First-principles data

[HSE] tetragonal Ag2BeSiTe4 [I-42m]: calculated electronic band gap = 0.84 eV
[r²SCAN+U] monoclinic MgTi2O5 [C2/c]: calculated electronic band gap = 3.29 eV; vs expt.: MgTi2O5 (Cmcm): band gap 3.6 eV (298 K)
[DD-RSH-CAM] monticellite (CaMgSiO4) [Pnma]: calculated electronic band gap = 8.87 eV
[HSE] orthorhombic SrCaSi [Pnma]: calculated electronic band gap = 0.81 eV
[HSE] monoclinic SbAsTe3 [P21/m]: calculated electronic band gap = 0.42 eV
[HSE] CaAl4O7 [Pnma]: calculated electronic band gap = 5.72 eV
[HSE] monoclinic BaSrCaWO6 [Cm]: calculated electronic band gap = 4.52 eV
[r²SCAN+U] K2Mg3Ge5O14 [P-1], no spin: calculated electronic band gap = 3.47 eV
[r²SCAN] orthorhombic PbZn2SiN4 [Pmn21]: calculated electronic band gap = 0.61 eV
[r²SCAN+rVV10] hexagonal Pm4HgS2 [P63/mmc] (remark: 4f levels left out): calculated electronic band gap = 0.00 eV
[HSE] monoclinic GeTe2 [P21/c]: calculated electronic band gap = 1.25 eV; vs expt.: GeTe2 (phase not stated): optical gap 0.84 eV (film, annealed at 80 °C, partly crystallised, Tauc plot)
[DD-RSH-CAM with spin-orbit coupling] CuPt-ordered In0.5Ga0.5P [R3m]: calculated electronic band gap = 1.52 eV; vs expt.: band gap 1.85 eV (CuPt-ordered, 298 K, ordered alloy, smallest gap observed)
[DD-r²SCANH] CrN2 [P63/mmc]: calculated electronic band gap = 0.85 eV
[DD-RSH-CAM with spin-orbit coupling] triclinic SrWN3 [P1]: calculated electronic band gap = 2.19 eV
[DD-RSH-CAM] orthorhombic Al2O3 [Pna21]: calculated electronic band gap = 9.08 eV; vs expt.: Al2O3 (α, R-3c): band gap 8.7 eV (single crystal)
[G0W0 with spin-orbit coupling] rhombohedral CdAl4As4S [R3m]: calculated electronic band gap = 2.55 eV